Computed values

Sn substituting for Ge in CaGeO3 perovskite (space group Pnma) (1 in 8) was studied in r²SCAN+D3(BJ), where its substitution energy equals 0.24 eV.
SrMnSb2 (space group P4/nmm, tetragonal) was studied in HSEsol (remark: not the ground state), where its calculated band gap equals 0.00 eV.
Pd4AuSnAs2 (space group Immm, orthorhombic) was studied in PET-MAD-S 1.6 (machine-learned potential), where its volume equals 17.3 Å³ per atom.
a Ca4PtAu(101) slab (space group P4/mmm, tetragonal) (4.0 Å thick) was studied in HSE06, where its work function equals 2.59 eV.
A neutral gallium-on-arsenic antisite defect (Ga_As) (site 2 of 3) in In4Ga2As3Sb3 (space group Pm, monoclinic) (24-atom host supercell) was studied in r2SCAN, where its density of states within about 0.4 eV of the Fermi level equals 0.180 states/eV per atom.
Hf5TaW2C8 (space group P2/m, monoclinic) was studied in HISS+SOC, where its density of states within about 0.4 eV of the Fermi level equals 0.195 states/eV per atom.
Within HSE06, hafnium on the titanium site (Hf_Ti) in Ti3Ir2Sn3 (space group P-62m, hexagonal) (1 of 9 replaced) is found to have a density of states within about 0.4 eV of the Fermi level of 0.549 states/eV per atom.
Within OFR2, gold on the silicon site (Au_Si) in C40 CrSi2 (1 of 18 replaced) is found to have a net spin moment of the cell of 2.908 μB and a largest spin moment on one atom of 0.750 μB.